First-principles data

## 3C-SiC (F-43m, cubic), Na interstitial (Naᵢ), charge +1, no free-carrier scattering, 1e20 defects/cm³
PBEsol (partly with r2SCAN force constants) + T-matrix and Boltzmann transport results
remark: the same calculation in r2SCAN missed its lab check on dopants that give free carriers; the defect's scattering is probably a little low; may not be converged in the phonon mesh
phonon thermal conductivity at 200 K: 402 W m-1 K-1
phonon thermal conductivity at 400 K: 190 W m-1 K-1
phonon thermal conductivity at 600 K: 130 W m-1 K-1

## cubic AlP, substitutional B impurity at the Al site (BAl), neutral, 1e20 defects/cm³
HSE06 (partly with r2SCAN force constants) + T-matrix and Boltzmann transport results
remark: the same calculation in r2SCAN missed its lab check
phonon thermal conductivity at 200 K: 108 W m-1 K-1
phonon thermal conductivity at 400 K: 52.1 W m-1 K-1
phonon thermal conductivity at 600 K: 34.9 W m-1 K-1

## BN (F-43m), interstitial H, charge -1, no free-carrier scattering, 1e20 defects/cm³
HSE06 (partly with r2SCAN force constants) + T-matrix and Boltzmann transport results
remark: the same calculation in r2SCAN missed its lab check on dopants that give free carriers; the defect's scattering is probably a little low
phonon thermal conductivity at 200 K: 931 W m-1 K-1
phonon thermal conductivity at 400 K: 370 W m-1 K-1
phonon thermal conductivity at 600 K: 295 W m-1 K-1

## w-InN, vacancy on the In sublattice, charge -3, no free-carrier scattering, 1e20 defects/cm³, averaged over directions
r2SCAN + T-matrix and Boltzmann transport results
remark: this method missed its lab check on dopants that give free carriers; the defect's scattering is probably a little low; a lower structure may have been missed; this charge state may not be the stable one
phonon thermal conductivity at 200 K: 42.5 W m-1 K-1
phonon thermal conductivity at 400 K: 27.3 W m-1 K-1
phonon thermal conductivity at 600 K: 20.9 W m-1 K-1

## cubic InAs (F-43m, cubic), vacancy on the In sublattice, charge -3, no free-carrier scattering, 1e20 defects/cm³
r2SCAN + T-matrix and Boltzmann transport results
remark: this method missed its lab check on dopants that give free carriers; the defect's scattering is probably a little low; the host's gap nearly or wholly closes in this functional; a lower structure may have been missed; this charge state may not be the stable one
phonon thermal conductivity at 200 K: 11.7 W m-1 K-1
phonon thermal conductivity at 400 K: 7.24 W m-1 K-1
phonon thermal conductivity at 600 K: 5.32 W m-1 K-1

## zinc-blende GaAs (F-43m, cubic), Na interstitial (Naᵢ), charge +1, no free-carrier scattering, 1e20 defects/cm³
r2SCAN + T-matrix and Boltzmann transport results
remark: this method missed its lab check on dopants that give free carriers; the defect's scattering is probably a little low
phonon thermal conductivity at 200 K: 47.1 W m-1 K-1
phonon thermal conductivity at 400 K: 24.2 W m-1 K-1
phonon thermal conductivity at 600 K: 16.2 W m-1 K-1

## B1 MgO, substitutional N impurity at the O site (NO), charge -1, no free-carrier scattering, 1e20 defects/cm³
PBEsol (partly with r2SCAN force constants) + T-matrix and Boltzmann transport results
remark: the same calculation in r2SCAN missed its lab check on dopants that give free carriers; the defect's scattering is probably a little low
phonon thermal conductivity at 200 K: 81.5 W m-1 K-1
phonon thermal conductivity at 400 K: 37.1 W m-1 K-1
phonon thermal conductivity at 600 K: 23.3 W m-1 K-1

## ZnInGaO₄ (R3m, rhombohedral), substitutional Ge impurity at the Zn site (GeZn), ordered model, charge +2, no free-carrier scattering, 1e20 defects/cm³, averaged over directions
HSE06 (partly with r2SCAN force constants) + T-matrix and Boltzmann transport results
remark: the same calculation in r2SCAN missed its lab check on dopants that give free carriers; the defect's scattering is probably a little low; the real, disordered material conducts heat much less well
phonon thermal conductivity at 200 K: 33.7 W m-1 K-1
phonon thermal conductivity at 400 K: 15.4 W m-1 K-1
phonon thermal conductivity at 600 K: 10.0 W m-1 K-1